First-principles data

We ran r²SCAN on the 237Np Mössbauer resonance in SnNiNp [Pnma, orthorhombic] and found that its isomer shift against NpAl2 (Np) is 9 mm/s.
When the 237Np Mössbauer resonance in Np2LiF8 [C2/m, monoclinic] is calculated with r²SCAN, the isomer shift against NpAl2 (Np) is 15 mm/s.
We ran r²SCAN on the 237Np Mössbauer spectrum of RbAgNpCl6 [P-31c] and found that its isomer shift against NpAl2 (Np) is -4 mm/s.
When the 237Np Mössbauer resonance in NpPbNa2Br8 [P2/m, monoclinic] is calculated with r²SCAN, the isomer shift against NpAl2 (Np) is -1 mm/s.